Computed values

r2SCAN meta-GGA gives an iron-for-silicon substitution (Fe(Si)) (site 1 of 2) in tetragonal Nb1 O8 Sc1 Si2 (I-4m2) (1 in 6) a M_tot per cell of 4 μB and a maximum spin magnetic moment on a single atom of 3.198 μB.

r2SCAN meta-GGA gives a neutral Sb vacancy in B2AsSb (R3m) (28-atom cell) a M_tot per cell of 1 μB and a maximum spin magnetic moment on a single atom of 0.364 μB.

PBE+rVV10L gives a nitrogen-for-oxygen substitution (N(O)) (site 5 of 6) in tetragonal Mo1 O12 W3 (P4mm) (4.17% N) (remark: doubtful: the moment doesn't fit the electron count, so bands are partly filled on this k-mesh) a M_tot per cell of 0.778 μB and a maximum spin magnetic moment on a single atom of 0.157 μB.

GGA-PBEsol predicts that neutral gallium on the arsenic site (Ga(As)) (next to 1 Ga and 3 In) in triclinic As7 Ga3 In4 (P1) (28-atom cell) has a M_tot per cell of 0.002 μB and a maximum spin magnetic moment on a single atom of 0.000 μB.

DFT-LDA gives a tin-for-aluminum substitution (Sn(Al)) in wurtzite aluminum nitride (1 in 24) a M_tot per cell of 0.924 μB and a maximum spin magnetic moment on a single atom of 0.174 μB.

LDA (VWN) gives a vanadium-for-molybdenum substitution in beta-molybdenum disilicide (P6222) (16.7% V) (remark: doubtful) a M_tot per cell of 0.207 μB and a maximum spin magnetic moment on a single atom of 0.097 μB.

PBE+D3(BJ) predicts that an arsenic-for-selenium substitution (As(Se)) (next to 3 In) in trigonal Ga1 In1 Se1 Te1 (P3m1) (1 in 8) (remark: doubtful: the moment doesn't fit the electron count, so bands are partly filled on this k-mesh) has a M_tot per cell of 0.685 μB and a maximum spin magnetic moment on a single atom of 0.048 μB.

GGA-PBE gives P substituting for Se (next to 1 Cd and 3 Mg) in MgCdSe2 (P3m1) (5.56% P) (remark: doubtful) a M_tot per cell of 0.497 μB and a maximum spin magnetic moment on a single atom of 0.097 μB.

GGA-PBE gives a neutral vacancy on the selenium sublattice (V(Se)) in cubic Ca4 Se1 Te3 (Pm-3m) (32-atom cell) (remark: doubtful: the moment doesn't fit the electron count, so bands are partly filled on this k-mesh) a M_tot per cell of 1.193 μB and a maximum spin magnetic moment on a single atom of 0.013 μB.

DFT-LDA gives an antimony-for-germanium substitution (Sb(Ge)) in a sheet of Ge1 O3 Ti1 (1 in 6) a M_tot per cell of 1 μB and a maximum spin magnetic moment on a single atom of 0.149 μB.

r2SCAN meta-GGA gives a neutral vacancy on the indium sublattice (V(In)) (site 1 of 2) in trigonal Al1 Ga3 In2 N6 (P3m1) (36-atom cell) a M_tot per cell of 3 μB and a maximum spin magnetic moment on a single atom of 0.578 μB.

revPBE gives an indium-for-tin substitution (In(Sn)) (site 2 of 2) in tetragonal Hg1 P6 Sn3 Zn2 (P-4m2) (1 in 6) (remark: doubtful) a M_tot per cell of 0.407 μB and a maximum spin magnetic moment on a single atom of 0.032 μB.

DFT-LDA gives an oxygen-for-fluorine substitution (O(F)) (site 5 of 6) in monoclinic Ag1 F2 Na1 (Pm) (8.33% O) a M_tot per cell of 1 μB and a maximum spin magnetic moment on a single atom of 0.407 μB.

PBE+D3 predicts that a gallium-for-germanium substitution (Ga(Ge)) in monoclinic Ge1 S1 Se1 (Cc) (25% Ga) has a M_tot per cell of 0.917 μB and a maximum spin magnetic moment on a single atom of 0.364 μB.

GGA-PBEsol predicts that an arsenic-for-sulfur substitution (As(S)) (next to 2 Hg and 2 Mn) in tetragonal Hg2 Mn1 S3 (I-4m2) (1 in 12) (remark: doubtful) has a M_tot per cell of 0.157 μB and a maximum spin magnetic moment on a single atom of 3.725 μB.

GGA-PBE predicts that a neutral I vacancy in Tl3Cl2I (P-6m2) (24-atom cell) (remark: doubtful) has a M_tot per cell of 0.111 μB and a maximum spin magnetic moment on a single atom of 0.004 μB.

PBEsol0 gives neutral interstitial lithium (Li(i)) in monoclinic Cd5 S2 Se1 Te2 (Cm) (30-atom cell) (remark: doubtful) a M_tot per cell of 0.000 μB and a maximum spin magnetic moment on a single atom of 0.000 μB.

r2SCAN meta-GGA predicts that neutral bismuth on the tellurium site (Bi(Te)) (site 5 of 6) in a sheet of Bi1 Sb2 Sc1 Te6 (20-atom cell) (remark: doubtful: the moment doesn't fit the electron count, so bands are partly filled on this k-mesh) has a M_tot per cell of 0.778 μB and a maximum spin magnetic moment on a single atom of 0.083 μB.

GGA-PBEsol predicts that a neutral vacancy on the calcium sublattice (V(Ca)) in hexagonal CaSeO4 (calcium selenate) (P6222) (36-atom cell) (remark: doubtful: the moment doesn't fit the electron count, so bands are partly filled on this k-mesh) has a M_tot per cell of 0.557 μB and a maximum spin magnetic moment on a single atom of 0.074 μB.

r2SCAN+rVV10 predicts that Fe substituting for Ge in rutile GeO2 (P42/mnm) (1 in 8) has a M_tot per cell of 2 μB and a maximum spin magnetic moment on a single atom of 1.732 μB.

revTPSS gives a neutral Ge vacancy in Zr3Ge3N8 (R3) (28-atom cell) a M_tot per cell of 4 μB and a maximum spin magnetic moment on a single atom of 0.467 μB.

rSCAN gives Ti substituting for Sb (site 2 of 2) in GeBi2Sb2Te7 (P3m1) (1 in 6) a M_tot per cell of 1 μB and a maximum spin magnetic moment on a single atom of 0.956 μB.

GGA-PBE gives a neutral vacancy on the arsenic sublattice (V(As)) (site 2 of 2) in rhombohedral As4 Cu6 Hg3 S12 (R3) (25-atom cell) (remark: doubtful) a M_tot per cell of 0.080 μB and a maximum spin magnetic moment on a single atom of 0.006 μB.

GGA-PBEsol gives a neutral vacancy on the arsenic sublattice (V(As)) (site 4 of 5) in rhombohedral Al1 As5 Ga4 (R3m) (40-atom cell) (remark: doubtful: the moment doesn't fit the electron count, so bands are partly filled on this k-mesh) a M_tot per cell of 0.852 μB and a maximum spin magnetic moment on a single atom of 0.056 μB.

r2SCAN meta-GGA gives neutral sulfur on the thallium site (S(Tl)) in erniggliite (Tl2As2SnS6) (33-atom cell) a M_tot per cell of 1 μB and a maximum spin magnetic moment on a single atom of 0.313 μB.

mBJ gives a bismuth-for-magnesium substitution (Bi(Mg)) in orthorhombic Cd1 Mg1 S4 Zn2 (Amm2) (1 in 4) a M_tot per cell of 1 μB and a maximum spin magnetic moment on a single atom of 0.366 μB.

RPBE predicts that a selenium-for-chlorine substitution (Se(Cl)) in tetragonal Cl1 Cs4 F2 I1 (P4/m) (1 in 4) has a M_tot per cell of 0.993 μB and a maximum spin magnetic moment on a single atom of 0.777 μB.

r2SCAN meta-GGA predicts that a nitrogen-for-oxygen substitution (N(O)) (site 6 of 6) in beta′-molybdenum trioxide (P21/c) (1 in 24) has a M_tot per cell of 1 μB and a maximum spin magnetic moment on a single atom of 0.573 μB.

GGA-PBE gives Zn substituting for Li in LiCl (Immm) (under +1.5% of biaxial strain in the (110) plane, 1 in 27) a M_tot per cell of 1 μB and a maximum spin magnetic moment on a single atom of 0.866 μB.

r2SCAN meta-GGA predicts that neutral interstitial fluorine (F(i)) in tetragonal HfTiO4 (hafnium titanate) (P-421m) (24-atom cell) has a M_tot per cell of 1 μB and a maximum spin magnetic moment on a single atom of 0.423 μB.

GGA-PBE predicts that an aluminum-for-cobalt substitution (Al(Co)) (4-fold site) in spinel cobalt(II,III) oxide (1 in 12) (remark: doubtful: the moment doesn't fit the electron count, so bands are partly filled on this k-mesh) has a M_tot per cell of 2.128 μB and a maximum spin magnetic moment on a single atom of 2.229 μB.

r2SCAN+D3(BJ)-ATM gives a neutral Zr-on-Sr antisite in Sr2ZrTiO6 (I4/m) (40-atom cell) a M_tot per cell of 2 μB and a maximum spin magnetic moment on a single atom of 0.518 μB.